| formula | space group | case | functional | result |
|---|---|---|---|---|
| Pb5SSe3Te | I4mm | -0.75% uniaxial strain along [001] | DFT (LDA) | volume 28.1 Å³/atom |
| GeAl2O4 | Ama2 | - | r2SCAN+rVV10 | volume 13.5 Å³/atom |
| LaHf2NbO8 | I-4 | - | DFT-r2SCAN | formation energy -3.50 eV/atom |
| MnRu3Ga2 | P-3m1 | lattice fixed to that of MnNi3Ga2 | DFT-HSE06 | net magnetic moment 0.41 μB/atom |